First-principles data

crystal, symmetry, system, method, result
C3Cl2Nb2Ti2, "R3m, No. 160", -, linear response in r2SCAN, electron-phonon coupling λ 0.43
NbNiO6V, "C2/m, No. 12", -, DFT (r2SCAN), formation energy -2.37 eV/atom
GeO12Pb4Zr3, "R3m, No. 160", -, "HSE06, of the electrons alone, at long wavelengths", birefringence 0.022; refractive index 2.293
MgO4Pd3, "Pm-3n, No. 223", -, hybrid DFT (HSE06), formation energy -0.96 eV/atom
BaSe7Tl4, "Pmn21, No. 31", -, "r2SCAN, of the electrons alone, at long wavelengths", refractive index 3.259; birefringence 0.711
Br5Ca4Sb, "C2/m, No. 12", -, hybrid DFT (HSE06), calculated band gap 2.01 eV
disilicon carbide (Si2C), "Pna21, No. 33", -, DFT (r2SCAN), formation energy 0.48 eV/atom
Mg7Pb25S24Se8, "R3m, No. 160", -, r2SCAN+rVV10, volume 25.1 Å³/atom
Be2HP, "Pm, No. 6", "temperature: 300, grain: 20", "Boltzmann equation in PET-MAD, on a structure that the potential relaxed and DFT didn't", share of the lattice thermal conductivity that is tunnelling between modes at 300 K by the Boltzmann equation in a learned potential 0.39 %; share of the heat-carrying phonons' scattering that is by four-phonon collisions at 300 K by the Boltzmann equation in a learned potential 3.9 %; free path beyond which half of the heat is carried at 300 K by the Boltzmann equation in a learned potential 83.1 nm; lattice thermal conductivity along a at 300 K by the Boltzmann equation in a learned potential 28.67 W/(m K); lattice thermal conductivity along b at 300 K by the Boltzmann equation in a learned potential 37.39 W/(m K); lattice thermal conductivity along c at 300 K by the Boltzmann equation in a learned potential 24.00 W/(m K)
TiCoRuAl, F-43m, -, DFT (PBEsol), net magnetic moment 0.00 μB/atom
Sc4As3Te, Cmmm, -, "r2SCAN+rVV10, from the optical spectrum", plasma energy of the free electrons 3.64 eV
Mo2Tc, P-3m1, -, anisotropic Eliashberg theory in PBEsol, superconducting temperature by anisotropic Eliashberg theory 23.3 K
Ca4N9Ti5, "C2/m, No. 12", -, DFT (r2SCAN), density 4.11 g/cm³; energy above competing phases 30 meV/atom; cohesive energy 5.80 eV/atom; states at Fermi level 0.15 per eV per atom
AlCoO3, "R3c, No. 161", -, r2SCAN+U, calculated band gap 2.53 eV
AlGaMgN4Si, "I-4, No. 82", (102) slab, DFT (r2SCAN), surface energy 2.32 J/m2
Cr3Al2Ge4, I4/mmm, -, DFT (r2SCAN), net magnetic moment 0.00 μB/atom